DFT results

Task: estimate the rev-vdW-DF2 result for the decomposition of surface-bound NCCN to surface-bound CCN and nitrogen adatom on Ir(111).
Answer: N-C separation at the saddle point for the dissociating bond 1.68 Å, magnitude of the imaginary vibrational wavenumber at the saddle point, slab kept rigid 472 cm-1, transition-state net Bader charge of the adsorbate -0.93 e and ZPE correction to the forward barrier -0.06 eV

Task: estimate the transition-state theory on ωB97M-V//r2SCAN+rVV10 result for the reaction O-H* + AsH3 → O-AsH2* + H2 on amorphous SiO2 with 4.1 OH per nm² (1.45 nm² cell, gas at 10 Pa) (remark: r2SCAN+rVV10 missed its lab check on sticking probabilities; one patch of a glass that a learned potential made; the slab has a lower form; with estimated vibrations).
Answer: common logarithm of the net per-site reaction rate in s⁻¹ at 150 °C, competition from other reactions ignored -27.5, common logarithm of the net per-site reaction rate in s⁻¹ at 250 °C, competition from other reactions ignored -21.9, common logarithm of the net per-site reaction rate in s⁻¹ at 350 °C, competition from other reactions ignored -18.1 and common logarithm of the net per-site reaction rate in s⁻¹ at 450 °C, competition from other reactions ignored -15.4

Q: What does PBE0-D3(BJ)//ωB97X-D3(BJ) give for gaseous SnBrI (name: bromoiodotin) (remark: not checked against measurements; probably a little low, as the bonds to iodine come out too short)?
A: The EA_v is 1.57 eV and the vertical detachment energy (VDE) of the anion is 1.87 eV.

Task: estimate the DFT-HSE06 result for a Mo_{i} center in monoclinic HfO2 (charge -3, spin 1/2, about C1 symmetry, nucleus: O with 4 Hf at 2.17 to 2.28 Å and 1 Mo at 2.23 Å, 2.23 Å from the atom with the most spin) (remark: this charge is never the stable one).
Answer: local p-channel spin population (PAW-sphere projection) 0.015 electrons

Task: estimate the HSE06 on r2SCAN geometries result for an O atom (neighbours Ga at 1.82 Å (which has 4 O), Ga at 1.86 Å (3 O), Zn at 1.99 Å (4 O); 2.97 Å from the defect) at an O vacancy holding one H (charge 0; as H on metal; the missing O was bonded to 1 In, 2 Ga and 1 Zn; nearest metals Ga at 1.7 Å, Ga at 1.9 Å, Zn at 1.9 Å, In at 2.6 Å and Ga at 3.2 Å) in a-In–Ga–Zn–O with cation ratio In:Ga:Zn = 1:3:6 (remark: a learned potential made the glass; this form is never the stable one in HSE06).
Answer: s-like net spin within the atom's PAW radius 0.006 electrons and l = 1 projected spin population in the atom's PAW augmentation sphere 0.070 electrons

Task: estimate the r2SCAN+rVV10 result for the reaction Zr-O + H2 → Zr-H + H-O of one molecule with one Zr-O bond in a-ZrO2 (at one 2.02 Å bond picked as typical, with the attacked Zr bonded to 7 O, and the leaving O to 3 Zr at angles of 107° and 145° to the bond, at the transition state) (remark: a learned potential made the glass; other bonds change too; the attacked bond doesn't fully break).
Answer: attacked-Zr Bader charge 2.64 e, Bader charge on the leaving O atom -1.26 e, QTAIM charge of the molecule's attacking H atom -0.56 e and Bader effective charge of the H atom that undergoes transfer 0.57 e

Task: estimate the PBEsol ΔSCF on r2SCAN+rVV10 geometries result for an N atom (in N2, which has no bond to the surface; bonded to N; one of 2 alike) of reacted N2O (split into N2 (with no bond to the surface) and O (on Si)) on Si(100)-(2×1), with one OH and one H on each dimer, and every OH on the same side of the row (coverage 0.85 per nm²) (remark: other products may be lower; less sure, as electrons probably drifted into a level that the hole pulls down; a charge-transfer final state, so the main line may lie higher).
Answer: N 1s BE (vs. E_vac of the adsorbate-free surface, one-point calibration to experiment) 405.63 eV

Task: estimate the LAK on r2SCAN geometries result for an O vacancy (charge +1; the missing O was bonded to 3 In and 1 Zn; nearest metals In at 2.0 Å, Zn at 2.1 Å, In at 2.3 Å, In at 2.3 Å and In at 3.7 Å) in amorphous In-Ga-Zn oxide (In:Ga:Zn = 2:1:1) (remark: not checked against measurements; a learned potential made the glass; it may ionize in a larger cell; this form is never the stable one in HSE06).
Answer: overall ESR hyperfine broadening from In, Ga and H nuclei (standard deviation σ) 147.7 mT, standard deviation σ of the entire In, Ga and H hyperfine pattern in ESR after removing the nucleus with the largest contribution 72.6 mT and PR_spin (fraction of cell, ≈170 atoms) 0.113

Task: estimate the HSE06 on r2SCAN geometries result for an O atom (bonded to 2 Ga and 1 Zn; 3.53 Å from the defect) at interstitial H (charge +1; as a hydroxyl; nearest metals Zn at 2.7 Å, Zn at 2.7 Å, Zn at 2.7 Å, Zn at 3.5 Å and In at 3.8 Å) in reduced-density amorphous InGaZnO4 (ρ = 5.24 g cm⁻³) (remark: such values missed their lab check; a learned potential made the glass).
Answer: C_Q(¹⁷O) 6.14 MHz

Task: estimate the harmonic transition-state theory on RPBE//rev-vdW-DF2 result for the reaction Al(CH2CHCH2)(CH3)* → Al(CH2CHCH2)* + CH3* on Al/Ir-terminated IrAl(110) (remark: the saddle has no imaginary mode on a rigid slab).
Answer: log10(k_f/s⁻¹) at 200 °C 0.9, log10(k_f/s⁻¹) at 300 °C 2.9, log10(k_f/s⁻¹) at 400 °C 4.4 and base-10 logarithm of the per-site reverse rate constant in s⁻¹ at 300 °C and unit coverages 7.9

Task: estimate the harmonic transition-state theory on optB88-vdW//rev-vdW-DF2 result for the decomposition of surface-bound CH2 to surface-bound CH and hydrogen adatom on Mo(321) (remark: the same calculation in rev-vdW-DF2 missed its lab check on barriers).
Answer: log10(k_f/s⁻¹) at 200 °C 9.4, log10(k_f/s⁻¹) at 300 °C 10.0, log10(k_f/s⁻¹) at 400 °C 10.4 and base-10 logarithm of the per-site reverse rate constant in s⁻¹ at 300 °C and unit coverages 3.6

Q: What does r2SCAN+rVV10 give for m-phase ZrO2 (P21/c), uncompensated V_O site fraction 3.12% (clamped to the polar phase's (001) plane at -2% biaxial strain, in its own lowest orientation, Zr32O62 cell)?
A: The mean Bader net atomic charge on zirconium is 2.60 e and the mean Bader net atomic charge on oxygen is -1.34 e.

Task: estimate the transition-state theory on optB88-vdW//r2SCAN+rVV10 result for the reaction MoO2Cl2 → MoO2Cl* + Cl* at a full inhibitor layer of pyridine (bound by pyridine → C5H4N* + ½ H2; 4.5 per nm²), less one molecule per cell, on bare TiN(100) surface (1.78 nm² cell, gas at 10 Pa) (remark: not checked against measurements; from a constrained structure, not a true saddle; the adsorbed precursor is ionized, so this holds only at about one per cell; the product can fall back, so it assumes a further step that takes 1 s; with estimated vibrations).
Answer: common logarithm of the net per-site reaction rate in s⁻¹ at 250 °C, competition from other reactions ignored 2.2, common logarithm of the net per-site reaction rate in s⁻¹ at 400 °C, competition from other reactions ignored -1.4 and common logarithm of the net per-site reaction rate in s⁻¹ at 550 °C, competition from other reactions ignored -3.7

Q: What does ωB97M-V/C-PCM//B3LYP-D4 give for the aqueous cleavage of the Zn-O bond of Zn(OH)(H2O)2-OIn(OH)2(H2O) (a cluster model of an oxide of In, Ga, Zn or Sn, such as IGZO or ITO) by H2O2 (keeping its O-O bond) (3 further explicit waters, etchant at 1 mol/L, a path on which the metal first binds the new group) (remark: this method missed its lab check; the metal has fewer neighbors than in many solids, so may react far more easily than its film; the metal may hold too few waters; ωB97M-V's barriers on metals are below measured ones; forms with a further bridge, which can be much lower, were left out)?
A: The Δ‡G at 25 °C (greatest increase from the reactants or any preceding local minimum) is 35.9 kJ/mol and the base-10 logarithm of the per-bond Eyring rate in s⁻¹ at 25 °C and an etchant concentration of 1 mol L⁻¹ is 6.5.

Q: What does DFT-HSE06 give for the nitrogen-on-oxygen substitutional defect in amorphous indium-gallium-zinc oxide (In:Ga:Zn molar ratio of 2:3:1) (at an O site originally bonded to Ga at 1.94 Å, Ga at 2.06 Å, In at 2.23 Å, In at 2.37 Å) (remark: a learned potential made the glass; not checked against measurements, and a related check on crystals missed; one site in one model)?
A: The ΔE for filling V_O with ½N2 (q = 0 → -1, E_F = E_CBM, negative if favorable) is -0.46 eV and the ΔE for filling V_O with ½N2 (q = +2 → -1, E_F = E_CBM, negative if favorable) is -0.41 eV.

Q: What does r2SCAN-D4//ωB97X-D3(BJ) give for the gas-phase dissociation C4F10 → n-C4F9 + F (parent molecule: decafluorobutane) (remark: not checked against measurements)?
A: The bond dissociation energy at 0 K is 5.14 eV.

Q: What does ωB97M-V//ωB97X-D3(BJ) give for the gas-phase dissociative electron attachment e⁻ + SnCl3(OtBu) → SnCl3 + OtBu⁻ (remark: not checked against measurements)?
A: The reaction threshold energy from thermochemistry at 0 K is 1.41 eV.

Task: estimate the HSE06 on r2SCAN+rVV10 geometries result for AlN, layered hexagonal, buckling suppressed by constraint, Sb dopant on 16.7% of cation sites (stress-free, one quasi-random Al40Sb8N48 cell) (remark: not checked against measurements).
Answer: valence band offset relative to the wurtzite phase (anion-aligned) -0.20 eV and ΔE_c relative to wurtzite (anion-aligned) 0.04 eV

Q: What does r2SCAN+rVV10 give for a slab model of the monoclinic Hf0.5Zr0.5O2 (-111) surface (P21/c, free-standing, 8 cation layers) (Hf and Zr in alternate planes, with 4 × (O replaced by 2 F) on each face per 44 Å² cell) (remark: not checked against measurements)?
A: The average bond length in cation layer 7 from the surface with the higher vacuum level is 2.133 Å and the average bond length in cation layer 8 from the surface with the higher vacuum level is 2.108 Å.

Q: What does r2SCAN-D4//ωB97X-D3(BJ) give for gaseous Mo(CO)(CNMe) (name: carbonyl(methyl isocyanide)molybdenum) (remark: a ground state's spin is unsure)?
A: The ΔE_elec (quintet − triplet) is 0.24 eV.

Task: estimate the binary-encounter-Bethe (BEB) theory on Hartree-Fock orbitals with an ωB97M-V threshold result for gaseous RhCp(py) (name: (cyclopentadienyl)(pyridine)rhodium) (remark: not checked against measurements; Hartree-Fock's electronic state may differ from DFT's).
Answer: maximum total electron ionization cross section σ_max 27.9 Å² and position of the maximum in the electron ionisation cross-section 77 eV

Q: What does r2SCAN+rVV10//rev-vdW-DF2 give for the surface reaction AlF* + H* = Al* + HF* on the Al/Co-terminated (110) facet of CoAl (remark: this method puts whole depositions too far uphill; the slab's lower magnetic state isn't used)?
A: The energy change of the surface reaction, each species adsorbed on its own is 2.98 eV.

Q: What does LAK on r2SCAN geometries give for boron-doped Si3Ge (P-4m2) containing 3.8×10²⁰ cm⁻³ of substitutional B_Ge (3.12% of that sublattice) (ordered alloy, periodic array of neutral dopants, at the undoped r2SCAN lattice, no spin-orbit coupling) (remark: the same calculation in HSE06 missed its lab check)?
A: The m*_h,opt is 0.342 m0 and the unscreened free-carrier plasma energy is 1.23 eV.

Task: estimate the DFT-r2SCAN result for O diffusing along the (11-21)[1-100] STGB of hcp Ru (remark: this method missed its lab check).
Answer: activation enthalpy of diffusion in the [1-100] direction, including any defect formation enthalpy 0.97 eV, activation enthalpy of diffusion in the [11-2-6] direction, including any defect formation enthalpy 0.97 eV, activation energy in the easiest direction minus the bulk value -0.16 eV and minimum Q_gb plus segregation energy, relative to lattice diffusion -0.77 eV